Calculated properties

vdW-DF2 gives fcc Ir (Fm-3m) a lattice parameter along the a axis of 3.983 Å. When it is measured, a = 3.839 Å (fcc, 298 K).